First-principles data

At the PBE0-D3(BJ)//ωB97X-D3(BJ) level, the gas-phase ligand exchange YCl3 + Si2H6 → YHCl2 + SiH3SiH2Cl (remark: not checked against measurements) shows an enthalpy change of the reaction at 298 K of 146.7 kJ mol⁻¹.
At the PBE0-D3(BJ) level, the gas-phase reaction SbI3 + HF → SbFI2 + HI (remark: not checked against measurements) shows a reaction enthalpy ΔH_r at T = 298 K of 50.5 kJ mol⁻¹ and a molar reaction entropy Δ_rS_m at 298 K and 1 bar of 18 J/(mol K).
According to ωB97M-V//ωB97X-D3(BJ), the gas-phase reaction CoCp(CO) + SiH3NHSiH3 → CoH(N(SiH3)2)Cp(CO) (second reactant: a molecular model of an imide bridge; surface modeled: silicon nitride) (remark: not checked against measurements) has an enthalpy change of the reaction at 298 K of 25.8 kJ mol⁻¹, a ΔG_rxn (100 °C, 1 bar) of 102.2 kJ mol⁻¹, a ΔG_rxn (200 °C, 1 bar) of 122.7 kJ mol⁻¹, a ΔG_rxn (300 °C, 1 bar) of 143.0 kJ mol⁻¹ and a ΔG_rxn (400 °C, 1 bar) of 163.2 kJ mol⁻¹.
At the CCSD(T)//PBE0-D3(BJ) level, the gas-phase reaction TaO(OiPr)3 → TaO(OH)(OiPr)2 + propene (remark: not checked against measurements) shows a reaction enthalpy ΔH_r at T = 298 K of 71.7 kJ mol⁻¹.
At the PBE0-D3(BJ) level, the gas-phase reaction Rh(iPr-amd)(CO)2 + NH3 → Rh(NH2)(CO)2 + HiPr-amd (iPr-amd: N,N'-diisopropylacetamidinato) (remark: not checked against measurements) shows a reaction enthalpy ΔH_r at T = 298 K of 137.2 kJ mol⁻¹ and a molar reaction entropy Δ_rS_m at 298 K and 1 bar of 50 J/(mol K).
At the PW6B95-D3(BJ)//ωB97X-D3(BJ) level, the gas-phase ligand exchange WOCl4 + AlH(CH3)2 → WH(O)Cl3 + Al(CH3)2Cl (remark: not checked against measurements) shows an enthalpy change of the reaction at 298 K of -92.2 kJ mol⁻¹.
According to PW6B95-D3(BJ)//ωB97X-D3(BJ), the insertion channel of the gas-phase SiH2 + WF6 reaction leading to W(SiH2F)F5 (remark: the same calculation in ωB97M-V missed its lab check on transition metals' reaction enthalpies) has an enthalpy change of the reaction at 298 K of -203.7 kJ mol⁻¹.
At the ωB97M-V//ωB97X-D3(BJ) level, the gas-phase reaction HfCpCl3 + Si(OH)2(OSiH3)2 → Hf(OSi(OH)(OSiH3)2)CpCl2 + HCl (second reactant: a molecular model of a geminal silanol; surface modeled: silica) (remark: not checked against measurements) shows an enthalpy change of the reaction at 298 K of -11.6 kJ mol⁻¹, a ΔG_rxn (100 °C, 1 bar) of 10.1 kJ mol⁻¹, a ΔG_rxn (200 °C, 1 bar) of 16.7 kJ mol⁻¹, a ΔG_rxn (300 °C, 1 bar) of 23.4 kJ mol⁻¹ and a ΔG_rxn (400 °C, 1 bar) of 30.1 kJ mol⁻¹.
At the ωB97M-V//PBE0-D3(BJ) level, the gas-phase reaction Ir(EtCp)(C2H4)2 + NH3 → Ir(NH2)(C2H4)2 + EtCpH (remark: not checked against measurements) shows a reaction enthalpy ΔH_r at T = 298 K of 232.6 kJ mol⁻¹, a Gibbs free energy of reaction at 298 K and 1 bar of 219 kJ mol⁻¹, a Gibbs free energy of reaction at 500 K and 1 bar of 210 kJ mol⁻¹ and a Gibbs free energy of reaction at 700 K and 1 bar of 200 kJ mol⁻¹.
At the CCSD(T)//PBE0-D3(BJ) level, the gas-phase reaction LiCp + H2O → Li(OH) + CpH (remark: not checked against measurements) shows a reaction enthalpy ΔH_r at T = 298 K of 79.0 kJ mol⁻¹.
At the ωB97M(2)//PBE0-D3(BJ) level, the gas-phase reaction Te(iPr)2 + H2O → Te(iPr)(OH) + C3H8 (remark: not checked against measurements) shows a reaction enthalpy ΔH_r at T = 298 K of 26.0 kJ mol⁻¹.
According to CCSD(T)//PBE0-D3(BJ), the gas-phase reaction Al(N(CH3)2)2Cl → Al(N(CH3)2)2 + Cl (remark: not checked against measurements) has a reaction enthalpy Δ_rH at T = 298 K of 504.8 kJ mol⁻¹.